Simulation summary

Compound  System  Functional  Result
single Mg_Ir defect on a site 2.2 Å under the stepped (211) surface of Ir  -  rev-vdW-DF2  vertical position of Mg above the clean surface's outermost atoms -2.27 Å; deviation of the magnesium atom from the regular lattice position 0.03 Å; nearest-neighbor Mg–Ir distance 2.62 Å; Bader charge of the magnesium atom 1.55 e; maximum relaxation distance of any host atom 0.05 Å
Mg in place of one Ni atom 4.4 Å below the Ni-terminated δ-Ni2Si(100) surface  axes b < a < c  rev-vdW-DF2  vertical position of Mg above the clean surface's outermost atoms -4.27 Å; deviation of the magnesium atom from the regular lattice position 0.20 Å; nearest-neighbor Mg–Ni distance 2.51 Å; nearest-neighbor Mg–Si distance 2.57 Å; Bader charge of the magnesium atom 1.52 e; maximum relaxation distance of any host atom 0.28 Å
Mg_Cu defect 1.8 Å below the Cu(100) surface  -  rev-vdW-DF2  vertical position of Mg above the clean surface's outermost atoms -1.69 Å; deviation of the magnesium atom from the regular lattice position 0.06 Å; nearest-neighbor Mg–Cu distance 2.58 Å; Bader charge of the magnesium atom 1.50 e; maximum relaxation distance of any host atom 0.13 Å